Simulation summary

crystal  space group  functional  remark  Debye characteristic temperature from elastic data [K]
RbLiMgO₂  C2/m, no. 12  PBEsol  -  363.2
Tl₄H₄Te₃Se  P1, no. 1  SevenNet-l3i5+D3(BJ) (machine-learned potential)  -  95.06
CaCdO2  R-3m  PBEsol  -  437.2
Ru₃PtAl₄  Pmmm, no. 47  PBEsol  -  487.3
InGaB₂P₃Sb  Cm, no. 8  MACE-MPA-0 (machine-learned potential)  doubtful: it relaxed to a cell whose proportions differ from the given one's by over 8%  296.5
TlHI₂  I4/mcm, no. 140  PBEsol  -  112.1
WTiC₂  Amm2, no. 38  PBEsol  -  589.6
ordered Mg₀.₄Zn₀.₆O  I-4m2, no. 119  PBEsol  -  444.5